DFT results

Compound & Symmetry & Case & Method & Result \\
\hline
Ga$_3$AlAsSb$_3$ & P3m1 & Se$_{Sb}$ (next to 3 Al and 1 Ga), 8.33% Se-doped & GGA-PBE & lattice constant a 4.305 Å; lattice constant c 14.11 Å; mean distance from the doped site to its 4 nearest neighbours 2.661 Å; change in volume per atom -0.572 % \\
ferroelectric SnPS$_3$ & - & S$_{P}^{0}$ (site 2 of 2), 40-atom cell, μ$_i$ = μ$_i$(pure element) & r²SCAN & formation energy 2.91 eV \\